compound & symmetry & system & theory & remark & E$_{form}$ (E$_{F}$ at midgap) [eV] & lowest-formation-energy charge state at midgap [e] & formation energy at the VBM for charge state -1 [eV] \\
\hline
B-Ta2O5 & C2/c & Ge on Ta's site, with the pure elements as reservoirs & HSE06 hybrid DFT & a hybrid suits this metal reservoir poorly; not checked against measurements & 5.91 & -1 & 8.29 \\